HfPd5In4 (#123) by DFT-r2SCAN → elastic stiffness constant C11 164 GPa, elastic stiffness constant C12 124 GPa, elastic stiffness constant C13 112 GPa, elastic stiffness constant C33 166 GPa, elastic stiffness constant C44 46.3 GPa, elastic stiffness constant C66 66.2 GPa